When orthorhombic intermetallic PtFeNi4 [Pmmm] is calculated with MS-PBEl, the computed bandgap is 0.00 eV.
We ran PET-OMat-S (machine-learned potential) on tetragonal Mn2FeZnC (manganese iron zinc carbide) [P4/mmm] and found that its minimum optical phonon frequency ω_min at the Γ point (imaginary modes negative) is 163.2 cm⁻¹.
When CSe2 [Pbcn] is calculated with PBEsol+D3, the directional harmonic mean hole mass ⟨1/m_h*⟩⁻¹ is 1.067 m₀.
We ran HSE on rhombohedral CoSnBr6 (cobalt tin bromide) [R-3] (remark: doubtful: it includes the strain energy of another functional's geometry) and found that its ΔH_f is -0.77 eV/atom.
When monoclinic HfGeSi2O8 [Pm] is calculated with r²SCAN, the density is 6.483 g/cc, the mean nearest-neighbor separation is 1.832 Å, the unit-cell parameter a is 4.375 Å, the unit-cell edge length b is 2.864 Å, the cell parameter along the c axis is 8.896 Å and the conventional unit-cell parameter β is 90.05 degrees.
When orthorhombic BaPbSnO4 (barium lead tin oxide) [Cmc21] is calculated with GGA-PBEsol, the CBM effective mass is 0.49 m₀.
When monoclinic Al6As5Sb [Pm] is calculated with mBJ, the strong-absorption onset (α = 10 μm⁻¹) is 3.174 eV, the reflectivity at 589 nm is 27.41 %, the index of refraction at 589 nm is 3.198, the k at 589 nm is 0.009, the index of refraction at 193 nm is 1.332 and the k at 193 nm is 2.691.
We ran r2SCAN-L on tetragonal intermetallic ScGa2Al2 [I4/mmm] and found that its average DOS within approximately ±0.2 eV of the Fermi level is 0.461 states/eV per atom.
When PbBi2Te2Se2 [P2/m] is calculated with revTPSS, the CBM effective mass is 0.25 m₀.
When Co3GaC [Pm-3m] is calculated with WC (remark: doubtful: the average over energy may be far from the value at the Fermi level itself, and can even change the other way), the average DOS within approximately ±0.2 eV of the Fermi level is 0.559 states/eV per atom.
When tetragonal intermetallic NbAlMo6 [P4/mmm] is calculated with r²SCAN, the unit-cell parameter a is 4.461 Å, the cell parameter along the c axis is 6.357 Å, the density is 9.128 g/cc, the mean nearest-neighbor separation is 2.731 Å, the shortest Al–neighbor distance in the first coordination shell is 2.754 Å and the longest Al–neighbour distance in the first coordination sphere is 2.754 Å.
We ran DFT-LDA on monoclinic C10H9BrClNO2 [P21] and found that its CBM effective mass is 3.51 m₀.
We ran r2SCAN+rVV10 on trigonal KMgBiI6 (potassium magnesium bismuth iodide) [P312] (biaxially strained by +0.5% in the (0001) plane) and found that its total energy per atom referenced to zero strain is 0.193 meV atom⁻¹ and its mean in-plane stress (negative in compression) is 0.158 GPa.
When rhombohedral PbSrAsBr [R3m] is calculated with r2SCAN+rVV10, the computed minimum direct band gap is 1.555 eV.
We ran HISS on monoclinic C3H3BrN2O3 [P21/m] (biaxially strained by -1% in the (001) plane) and found that its CBM effective mass is 3.56 m₀.
When WCo2Zn [P4/mmm] is calculated with r²SCAN, the volume is 12.1 Å³/atom.